HSE gives Na on Zn's site next to Na on Zn's site in zinc-blende ZnS (space group F-43m) (in its lowest form at each charge) (remark: not checked against measurements) a lowest principal value of the force dipole tensor at defect charge q = 0 (positive when it dilates the crystal) of 3.7 eV, an intermediate principal elastic dipole component, charge 0 (sign convention: positive = expansive) of 13.7 eV and a largest principal value of the elastic dipole tensor in charge state 0 (positive for lattice expansion) of 15.0 eV.
DD-r2SCAN predicts that the Co_{Sn} defect in rutile SnO2 (space group No. 136) (global-minimum configuration found for each charge state) (remark: the supercell may bias an open shell's anisotropy; not checked against measurements) has a lowest of the three principal elastic dipole components, charge -1, Fermi level pinned to the VBM (positive = lattice dilation) of -6.3 eV, an intermediate principal component of the defect elastic dipole in charge state -1, Fermi energy at the valence-band maximum, positive for a defect that expands the host of -5.3 eV and a largest principal elastic dipole component, q = -1, Fermi level referenced to and set at the VBM (positive sign for lattice dilation) of -4.7 eV.
DD-r2SCAN predicts that an In_{Ga}-H_{i} pair in wurtzite GaN (global-minimum configuration found for each charge state) (remark: not checked against measurements) has a lowest of the three principal elastic dipole components, charge -1, Fermi level pinned to the VBM (positive = lattice dilation) of 12.0 eV, an intermediate principal component of the defect elastic dipole in charge state -1, Fermi energy at the valence-band maximum, positive for a defect that expands the host of 12.9 eV and a largest principal elastic dipole component, q = -1, Fermi level referenced to and set at the VBM (positive sign for lattice dilation) of 18.3 eV.
RPBE predicts that Pt on Ag's site next to a vacancy of Ag in Ag (space group Fm-3m) (in the lowest form on its migration path) (remark: a rival form or path lies close; the same calculation in PBEsol missed its lab check) has a P_min, lowest principal value of the elastic dipole tensor P_ij (P > 0 for expansion) of -4.2 eV, an intermediate eigenvalue of the elastic dipole tensor (positive for lattice expansion) of -3.9 eV and a largest principal value of the elastic dipole tensor (positive for lattice expansion) of -3.9 eV.
DD-r2SCAN gives the Na_{Cu} defect in cuprite (Cu2O) (global-minimum configuration found for each charge state) (remark: not checked against measurements) a lowest principal value of the force dipole tensor at defect charge q = 0 (positive when it dilates the crystal) of 5.3 eV, an intermediate principal elastic dipole component, charge 0 (sign convention: positive = expansive) of 5.3 eV and a largest principal value of the elastic dipole tensor in charge state 0 (positive for lattice expansion) of 7.1 eV.
r²SCAN predicts that Zr on Al's site next to interstitial N in wurtzite AlN (space group P63mc) (in its lowest form at each charge) (remark: not checked against measurements) has a lowest of the three principal elastic dipole components, charge -2, Fermi level pinned to the VBM (positive = lattice dilation) of 4.1 eV, an intermediate principal component of the defect elastic dipole in charge state -2, Fermi energy at the valence-band maximum, positive for a defect that expands the host of 30.9 eV and a largest principal elastic dipole component, q = -2, Fermi level referenced to and set at the VBM (positive sign for lattice dilation) of 39.0 eV.
HSEsol gives Al on Si's site next to interstitial H in Si2N2O (space group Cmc21) (in its lowest form at each charge) (remark: the supercell may bias an open shell's anisotropy; not checked against measurements) a lowest of the three principal elastic dipole components, charge +1, Fermi level pinned to the VBM (positive = lattice dilation) of 0.0 eV, an intermediate principal component of the defect elastic dipole in charge state +1, Fermi energy at the valence-band maximum, positive for a defect that expands the host of 0.9 eV and a largest principal elastic dipole component, q = +1, Fermi level referenced to and set at the VBM (positive sign for lattice dilation) of 3.7 eV.
r²SCAN gives a Zn_{Ga}-V_{Ga} pair in zinc-blende GaP (in the most stable geometry along its diffusion pathway) (remark: the pair may not be bound; a rival form or path lies close; not checked against measurements) a lowest of the three principal elastic dipole components, charge -4, Fermi level pinned to the VBM (positive = lattice dilation) of -6.2 eV, an intermediate principal component of the defect elastic dipole in charge state -4, Fermi energy at the valence-band maximum, positive for a defect that expands the host of -5.8 eV and a largest principal elastic dipole component, q = -4, Fermi level referenced to and set at the VBM (positive sign for lattice dilation) of -5.5 eV.
DD-r2SCAN predicts that a Se_{Si}-V_{Si} pair in diamond cubic Si (space group No. 227) (global-minimum configuration found for each charge state) (remark: the spin is unsure) has a lowest principal value of the force dipole tensor at defect charge q = 0 (positive when it dilates the crystal) of -8.9 eV, an intermediate principal elastic dipole component, charge 0 (sign convention: positive = expansive) of -8.9 eV and a largest principal value of the elastic dipole tensor in charge state 0 (positive for lattice expansion) of 0.4 eV.
HSEsol predicts that a Sb_{Ge}-V_{Ge} pair in tetragonal GeO2 (global-minimum configuration found for each charge state) (remark: the supercell may bias an open shell's anisotropy; not checked against measurements) has a lowest of the three principal elastic dipole components, charge -2, Fermi level pinned to the VBM (positive = lattice dilation) of 10.6 eV, an intermediate principal component of the defect elastic dipole in charge state -2, Fermi energy at the valence-band maximum, positive for a defect that expands the host of 20.2 eV and a largest principal elastic dipole component, q = -2, Fermi level referenced to and set at the VBM (positive sign for lattice dilation) of 21.7 eV.
DD-r2SCAN gives a C_{Si}-Mg_{Si} pair in beta-Si3N4 (global-minimum configuration found for each charge state) (remark: not checked against measurements) a lowest principal value of the force dipole tensor at defect charge q = 0 (positive when it dilates the crystal) of -11.5 eV, an intermediate principal elastic dipole component, charge 0 (sign convention: positive = expansive) of -1.6 eV and a largest principal value of the elastic dipole tensor in charge state 0 (positive for lattice expansion) of 21.3 eV.
HSE gives a Li_{Zn}-N_{O} pair in wurtzite ZnO (space group No. 186) (global-minimum configuration found for each charge state) (remark: not checked against measurements) a lowest of the three principal elastic dipole components, charge -1, Fermi level pinned to the VBM (positive = lattice dilation) of -1.1 eV, an intermediate principal component of the defect elastic dipole in charge state -1, Fermi energy at the valence-band maximum, positive for a defect that expands the host of -0.2 eV and a largest principal elastic dipole component, q = -1, Fermi level referenced to and set at the VBM (positive sign for lattice dilation) of -0.2 eV.
DD-r2SCAN predicts that Al on Sc's site next to N on O's site in cubic Sc2O3 (space group Ia-3) (in its lowest form at each charge) (remark: the pair may not be bound; not checked against measurements) has a lowest of the three principal elastic dipole components, charge -1, Fermi level pinned to the VBM (positive = lattice dilation) of -7.2 eV, an intermediate principal component of the defect elastic dipole in charge state -1, Fermi energy at the valence-band maximum, positive for a defect that expands the host of -6.8 eV and a largest principal elastic dipole component, q = -1, Fermi level referenced to and set at the VBM (positive sign for lattice dilation) of -3.4 eV.
r²SCAN predicts that N on O's site next to interstitial H in theta-Al2O3 (space group C2/m) (in its lowest form at each charge) (remark: the pair may not be bound; not checked against measurements) has a lowest of the three principal elastic dipole components, charge -2, Fermi level pinned to the VBM (positive = lattice dilation) of 9.3 eV, an intermediate principal component of the defect elastic dipole in charge state -2, Fermi energy at the valence-band maximum, positive for a defect that expands the host of 10.9 eV and a largest principal elastic dipole component, q = -2, Fermi level referenced to and set at the VBM (positive sign for lattice dilation) of 18.0 eV.
r²SCAN predicts that interstitial As in BN (space group F-43m) (in the lowest form on its migration path) (remark: a rival form or path lies close; not checked against measurements) has a lowest of the three principal elastic dipole components, charge -1, Fermi level pinned to the VBM (positive = lattice dilation) of 46.1 eV, an intermediate principal component of the defect elastic dipole in charge state -1, Fermi energy at the valence-band maximum, positive for a defect that expands the host of 51.5 eV and a largest principal elastic dipole component, q = -1, Fermi level referenced to and set at the VBM (positive sign for lattice dilation) of 82.5 eV.
HSE predicts that a Ca_{Zr}-Nb_{Zr} pair in monoclinic ZrO2 (space group No. 14) (global-minimum configuration found for each charge state) (remark: the pair may not be bound; the supercell may bias an open shell's anisotropy; not checked against measurements) has a lowest of the three principal elastic dipole components, charge -3, Fermi level pinned to the VBM (positive = lattice dilation) of 3.6 eV, an intermediate principal component of the defect elastic dipole in charge state -3, Fermi energy at the valence-band maximum, positive for a defect that expands the host of 10.9 eV and a largest principal elastic dipole component, q = -3, Fermi level referenced to and set at the VBM (positive sign for lattice dilation) of 20.9 eV.
HSE gives Be on C's site next to a vacancy of C in C (space group Fd-3m) (in its lowest form at each charge) a lowest principal value of the force dipole tensor at defect charge q = 0 (positive when it dilates the crystal) of -16.7 eV, an intermediate principal elastic dipole component, charge 0 (sign convention: positive = expansive) of 9.1 eV and a largest principal value of the elastic dipole tensor in charge state 0 (positive for lattice expansion) of 9.1 eV.
r²SCAN predicts that a Cu_{Ga}-Si_{As} pair in zinc-blende GaAs (space group No. 216) (global-minimum configuration found for each charge state) has a lowest of the three principal elastic dipole components, charge -1, Fermi level pinned to the VBM (positive = lattice dilation) of -12.2 eV, an intermediate principal component of the defect elastic dipole in charge state -1, Fermi energy at the valence-band maximum, positive for a defect that expands the host of 1.0 eV and a largest principal elastic dipole component, q = -1, Fermi level referenced to and set at the VBM (positive sign for lattice dilation) of 1.0 eV.
DD-r2SCAN gives a N_{C}-N_{C} pair in 4H-SiC (global-minimum configuration found for each charge state) (remark: not checked against measurements) a lowest principal value of the force dipole tensor at defect charge q = 0 (positive when it dilates the crystal) of -8.3 eV, an intermediate principal elastic dipole component, charge 0 (sign convention: positive = expansive) of -4.0 eV and a largest principal value of the elastic dipole tensor in charge state 0 (positive for lattice expansion) of 9.1 eV.
r²SCAN gives a Sn_{Hf}-N_{i} pair in baddeleyite-type HfO2 (global-minimum configuration found for each charge state) (remark: not checked against measurements) a lowest of the three principal elastic dipole components, charge -1, Fermi level pinned to the VBM (positive = lattice dilation) of 0.7 eV, an intermediate principal component of the defect elastic dipole in charge state -1, Fermi energy at the valence-band maximum, positive for a defect that expands the host of 7.8 eV and a largest principal elastic dipole component, q = -1, Fermi level referenced to and set at the VBM (positive sign for lattice dilation) of 11.2 eV.
DD-r2SCAN gives an Al_{Hf}-W_{Hf} pair in HfZrO4 (space group No. 7) (alloy with ordered site occupancies, energetically preferred defect structure taken separately for each charge) (remark: the supercell may bias an open shell's anisotropy; not checked against measurements) a lowest of the three principal elastic dipole components, charge -1, Fermi level pinned to the VBM (positive = lattice dilation) of -10.4 eV, an intermediate principal component of the defect elastic dipole in charge state -1, Fermi energy at the valence-band maximum, positive for a defect that expands the host of -9.2 eV and a largest principal elastic dipole component, q = -1, Fermi level referenced to and set at the VBM (positive sign for lattice dilation) of -1.5 eV.
r²SCAN gives a Hf_{Ga}-H_{i} pair in beta-Ga2O3 (space group No. 12) (global-minimum configuration found for each charge state) (remark: the pair may not be bound; not checked against measurements) a lowest of the three principal elastic dipole components, charge +2, Fermi level pinned to the VBM (positive = lattice dilation) of 9.9 eV, an intermediate principal component of the defect elastic dipole in charge state +2, Fermi energy at the valence-band maximum, positive for a defect that expands the host of 13.5 eV and a largest principal elastic dipole component, q = +2, Fermi level referenced to and set at the VBM (positive sign for lattice dilation) of 13.7 eV.
DD-r2SCAN predicts that a Mg_{Si}-H_{i} pair in alpha-quartz SiO2 (space group No. 154) (global-minimum configuration found for each charge state) (remark: the supercell may bias an open shell's anisotropy; not checked against measurements) has a lowest principal value of the force dipole tensor at defect charge q = 0 (positive when it dilates the crystal) of 0.8 eV, an intermediate principal elastic dipole component, charge 0 (sign convention: positive = expansive) of 4.2 eV and a largest principal value of the elastic dipole tensor in charge state 0 (positive for lattice expansion) of 10.7 eV.